{"formula": "strontium–osmium neutral-atom pair in isolation", "case": "lowest state found, impact parameter b = 0, vs. E_cm", "xc": "scalar-relativistic r2SCAN", "remark": "not checked against measurements", "r_min at 300 eV [Å]": 0.942, "r_min at 1000 eV [Å]": 0.703, "r_min at 3000 eV [Å]": 0.517}
{"formula": "hydrogen–oxygen neutral-atom pair in isolation", "case": "lowest state found, impact parameter b = 0, vs. E_cm", "xc": "scalar-relativistic PBE0", "remark": "not checked against measurements", "r_min at 1 eV [Å]": 0.656, "r_min at 3 eV [Å]": 0.623, "r_min at 10 eV [Å]": 0.546, "r_min at 30 eV [Å]": 0.4373, "r_min at 100 eV [Å]": 0.2955, "r_min at 300 eV [Å]": 0.172}
{"formula": "ruthenium–cesium neutral-atom pair in isolation", "case": "lowest state found, impact parameter b = 0, vs. E_cm", "xc": "scalar-relativistic MP2", "remark": "not checked against measurements", "r_min at 1000 eV [Å]": 0.718, "r_min at 3000 eV [Å]": 0.519}
{"formula": "an isolated pair of neutral Ag and Cs atoms", "case": "lowest electronic state found, head-on collision, by centre-of-mass energy", "xc": "scalar-relativistic PBE0", "remark": "not checked against measurements", "r_min at 1000 eV [Å]": 0.730, "r_min at 3000 eV [Å]": 0.527}
{"formula": "nickel–rubidium neutral-atom pair in isolation", "case": "lowest state found, impact parameter b = 0, vs. E_cm", "xc": "scalar-relativistic MP2", "remark": "not checked against measurements; less sure, as one determinant describes the pair poorly; far from CCSD(T), as second order isn't enough", "r_min at 3 eV [Å]": 1.683}
{"formula": "an isolated pair of neutral Fe and Ga atoms", "case": "lowest electronic state found, head-on collision, by centre-of-mass energy", "xc": "scalar-relativistic ωB97M-V", "remark": "not checked against measurements", "r_min at 1 eV [Å]": 1.862, "r_min at 3 eV [Å]": 1.721, "r_min at 10 eV [Å]": 1.489, "r_min at 30 eV [Å]": 1.250, "r_min at 100 eV [Å]": 0.987, "r_min at 300 eV [Å]": 0.759}
{"formula": "an isolated pair of neutral Be and Ni atoms", "case": "lowest electronic state found, head-on collision, by centre-of-mass energy", "xc": "scalar-relativistic MP2", "remark": "not checked against measurements", "r_min at 30 eV [Å]": 0.857, "r_min at 100 eV [Å]": 0.653, "r_min at 300 eV [Å]": 0.4662, "r_min at 1000 eV [Å]": 0.2916, "r_min at 3000 eV [Å]": 0.177}
{"formula": "fluorine–yttrium neutral-atom pair in isolation", "case": "lowest state found, impact parameter b = 0, vs. E_cm", "xc": "scalar-relativistic PBE0", "remark": "not checked against measurements", "r_min at 1 eV [Å]": 1.398, "r_min at 3 eV [Å]": 1.356, "r_min at 10 eV [Å]": 1.251, "r_min at 30 eV [Å]": 1.084, "r_min at 100 eV [Å]": 0.860, "r_min at 300 eV [Å]": 0.661}